Simulation summary

Compound; Space group; Case; Method; Remark; Result
Rb₂Pd₃S₄; No. 70; at a temperature of 300 K; DFT-r2SCAN; -; "median speed of heat-carrying phonons along the lowest-κ direction 1.1 km/s; median relaxation time τ of the heat carriers in the most thermally resistive direction 13 ps"
Bi₃AsSe₃; No. 11; -; r2SCAN + spin-orbit coupling; The undoped crystal's own electrons and holes change the coefficient by 10 μV/K or more up to 10¹⁹ per cm³ at 300 K, up to 10²⁰ at 600 K and up to 10²⁰ at 900 K, and the second set's often at heavier doping and lower temperature too. Those values, of which some even have their sign reversed, hang on the gap, and on giving electrons and holes the same relaxation time. r2SCAN usually makes a gap too narrow. HSE06 gives these bands a gap of 0.04 eV; "intrinsic carrier concentration at room temperature 1.7e+18 cm^-3; intrinsic carrier concentration at 600 K 1.4e+19 cm^-3; intrinsic carrier concentration at 900 K 4.9e+19 cm^-3"